DFT results

Compound  Space group  Case  Theory  Result
cubic perovskite strontium metasilicate  -  -2.4% [110] uniaxial strain  r²SCAN  elastic strain energy 7.947 meV atom⁻¹; uniaxial stress (tension positive) -10.76 GPa
orthorhombic cesium lead bromide  -  [100] axis strained by +2.4%, remaining dimensions unchanged  r²SCAN  elastic strain energy 1.233 meV atom⁻¹; uniaxial stress (tension positive) 0.401 GPa
Rb2K2BeAsP  R3m  -1% uniaxial strain along [11-20]  PET-OMat-S (machine-learned potential)  elastic strain energy 0.272 meV atom⁻¹; uniaxial stress (tension positive) -0.235 GPa
In5GaAl2O12  P1, no. 1  +2% (100) biaxial strain  r²SCAN  elastic strain energy 7.099 meV atom⁻¹; average in-plane stress (tensile positive) 4.805 GPa